Computed values

## Au4Bi (space group Imma)
r²SCAN results
real permittivity ε′ at 633 nm: -9.5
ε2 at 633 nm: 23

## SrAlGeF (space group P4/nmm)
r²SCAN results
real permittivity ε′ at 633 nm: 13
ε2 at 633 nm: 1.3

## PdGe2 (space group Pnnm)
r²SCAN results
real permittivity ε′ at 633 nm: 8.4
ε2 at 633 nm: 20

## ordered LaIn0.2Ga0.8 (space group P4/mmm)
r²SCAN results
real permittivity ε′ at 633 nm: -2.7
ε2 at 633 nm: 23

## Sc2MoRu5B2 (space group P4/mbm)
r²SCAN results
real permittivity ε′ at 633 nm: 16
ε2 at 633 nm: 32

## La2Zn2In3 (space group Cmcm)
r²SCAN results
real permittivity ε′ at 633 nm: -0.66
ε2 at 633 nm: 27

## Ti2TaNb2B6 (space group Cmmm)
r²SCAN results
real permittivity ε′ at 633 nm: 3.2
ε2 at 633 nm: 19

## LaPd2SbAs (space group P4/nmm)
r²SCAN results
real permittivity ε′ at 633 nm: 3.9
ε2 at 633 nm: 14

## Ni2AuZn4 (space group I4/mmm)
r²SCAN results
real permittivity ε′ at 633 nm: -8.8
ε2 at 633 nm: 15

## Mg2AgGa9 (space group P4/mmm)
r²SCAN results
real permittivity ε′ at 633 nm: -43
ε2 at 633 nm: 19

## Ti2AuGa2 (space group P4/mbm)
r²SCAN results
real permittivity ε′ at 633 nm: 7.2
ε2 at 633 nm: 23

## Fe5Pt4Au (space group P4/mmm)
r²SCAN results
real permittivity ε′ at 633 nm: 0.06
ε2 at 633 nm: 26

## Sc5Ir6Ga (space group Immm)
r²SCAN results
real permittivity ε′ at 633 nm: -5.7
ε2 at 633 nm: 16

## Sr2PdAu3As4 (space group P-4m2)
r²SCAN results
real permittivity ε′ at 633 nm: -1.3
ε2 at 633 nm: 9.1

## Pt2RhGe (space group Fmmm)
r²SCAN results
real permittivity ε′ at 633 nm: 4.6
ε2 at 633 nm: 32

## LaCoGa2 (space group Cmcm)
r²SCAN results
real permittivity ε′ at 633 nm: 1.6
ε2 at 633 nm: 20

## NaPd5As2 (space group Immm)
r²SCAN results
real permittivity ε′ at 633 nm: -3.5
ε2 at 633 nm: 15

## Cu3Sn (space group R-3m)
r²SCAN results
real permittivity ε′ at 633 nm: -20
ε2 at 633 nm: 28

## Ba2Pd4Ge3Sb (space group P-4m2)
r²SCAN results
real permittivity ε′ at 633 nm: -8.4
ε2 at 633 nm: 14

## ScTiNiSi2 (space group C2/m)
r²SCAN results
real permittivity ε′ at 633 nm: 4.9
ε2 at 633 nm: 20

## Hf3Au (space group Pm-3n)
r²SCAN results
real permittivity ε′ at 633 nm: -9.9
ε2 at 633 nm: 38

## LaAu2GaGe (space group P4/nmm)
r²SCAN results
real permittivity ε′ at 633 nm: 1.1
ε2 at 633 nm: 18

## La2MgPt2 (space group P4/mbm)
r²SCAN results
real permittivity ε′ at 633 nm: -5.4
ε2 at 633 nm: 12

## W2Mo3Si3 (space group Ibam)
r²SCAN results
real permittivity ε′ at 633 nm: 0.48
ε2 at 633 nm: 22

## La4Rh2I (space group R-3m)
r2SCAN+rVV10 results
real permittivity ε′ at 633 nm: 2.8
ε2 at 633 nm: 10

## Sr4Ag3Au (space group Pmm2)
r²SCAN results
real permittivity ε′ at 633 nm: -6.8
ε2 at 633 nm: 9.4

## Sc2PdAl6 (space group P-3m1)
r²SCAN results
real permittivity ε′ at 633 nm: -3.6
ε2 at 633 nm: 23

## LaCu3Rh4O12 (space group Im-3)
r2SCAN+U results
real permittivity ε′ at 633 nm: 14
ε2 at 633 nm: 7.1

## Pt8Cu2In (space group C2/m)
r²SCAN results
real permittivity ε′ at 633 nm: -15
ε2 at 633 nm: 28

## IrPd4Pt4 (space group I4/mmm)
r²SCAN results
real permittivity ε′ at 633 nm: -24
ε2 at 633 nm: 23

## NbS (space group Cm)
r²SCAN results
real permittivity ε′ at 633 nm: 11
ε2 at 633 nm: 22

## Ca3NiC4 (space group C2/m)
r²SCAN results
real permittivity ε′ at 633 nm: 2.4
ε2 at 633 nm: 4.5